First-principles data

CsNaZn2Br6 (C2/c) | r2SCAN+rVV10 | average volume of cesium atoms by Bader partitioning 40.4 Å³ | average volume of sodium atoms by Bader partitioning 9.6 Å³ | average volume of zinc atoms by Bader partitioning 14.1 Å³ | average volume of bromine atoms by Bader partitioning 41.1 Å³
monoclinic AuGeP<sub>2</sub>O<sub>8</sub> (No. 12) | r2SCAN shifted to the HSE06 gap | n(589 nm) at 4° from the a axis 1.93 | refractive index at 589 nm for light polarized along b 2.19 | refractive index (589 nm, nearly ⊥ ab plane) 2.32
monoclinic Cu<sub>2</sub>Pt<sub>3</sub>Pd<sub>4</sub> (No. 12) | DFT-r2SCAN | optical reflectivity R at 450 nm 64 % | optical reflectivity R at 550 nm 68 % | optical reflectivity R at 633 nm 70 % | optical reflectivity R at 650 nm 71 %
SrZrN2 (I41/amd) | DFT-HSE06 | calculated band gap E<sub>g</sub> 0.74 eV
tetragonal W<sub>2</sub>BiAgO<sub>8</sub> (No. 82) | DFT-r2SCAN | electric field gradient (EFG) V<sub>zz</sub> at silver nuclei -1.72 ×10²¹ V/m² | quadrupole asymmetry parameter for silver 0.00 | electric field gradient (EFG) V<sub>zz</sub> at bismuth nuclei -2.23 ×10²¹ V/m² | quadrupole asymmetry parameter for bismuth 0.00 | abs(C<sub>Q</sub>) for Bi 22.7 MHz | max. NQR freq. (Bi) 3.79 MHz
rhombohedral MnPbNa<sub>2</sub>Br<sub>6</sub> (No. 146) | r2SCAN+U+rVV10 | electron effective mass in the ab plane 2.5 mₑ | electron effective mass along the c axis 1.7 mₑ
monoclinic NaSbP<sub>2</sub>S<sub>6</sub> (No. 14) | r2SCAN shifted to the HSE06 gap | 589 nm refractive index for polarization 54° off the c-axis 2.71 | n(589 nm) at 35° from the a axis 2.77 | refractive index at 589 nm for light polarized along b 2.84
YAg2Ga2 (I4/mmm) | DFT-r2SCAN | D(E<sub>F</sub>) 0.45 per eV per atom
tetragonal Al<sub>6</sub>RhSr (No. 123) | DFT-r2SCAN | D(E<sub>F</sub>) 0.32 per eV per atom
DyIr2Si2 (I4/mmm, No. 139) | DFT-r2SCAN | enthalpy of formation -1.19 eV per atom
monoclinic SnPb<sub>2</sub>CaCl<sub>8</sub> (No. 10) | r2SCAN+rVV10 | average volume of calcium atoms by Bader partitioning 13.4 Å³ | average volume of lead atoms by Bader partitioning 24.2 Å³ | average volume of tin atoms by Bader partitioning 22.6 Å³ | average volume of chlorine atoms by Bader partitioning 34.0 Å³
rhombohedral ordered K<sub>0.375</sub>Na<sub>0.625</sub>Cl (No. 166) | r2SCAN+rVV10 | energy spacing of the two uppermost valence bands 0.00 eV
Y2BiH3 (C2/m) | r2SCAN shifted to the HSE06 gap | calculated absorption onset energy minus bandgap 0.35 eV | threshold energy for direct absorption of 10 per micrometer 1.28 eV | direct absorption coefficient at 589 nm 33 per μm | ideal solar cell efficiency for a 0.5 μm thick absorber with direct absorption only 4.4 %
rhombohedral AlNb<sub>3</sub>As<sub>6</sub>O<sub>24</sub> (No. 146) | DFT-r2SCAN | m<sub>h</sub> (∥ ab) 20 mₑ | hole effective mass along the c axis 8.5 mₑ
orthorhombic UPdCsS<sub>3</sub> (No. 63) | DFT-HSE06 | calculated band gap E<sub>g</sub> 1.06 eV
BaSr2TeO6 (P21/c) | DFT-r2SCAN | V/N 15.9 Å3/atom